Calculated properties

RuCuP (space group No. 216)
functional: HSE12
near-Fermi-level density of states (DOS, window half-width ≈ 0.2 eV): 0.359 states/eV per atom
mean Fermi velocity ⟨vF⟩: 8.238 10⁵ m/s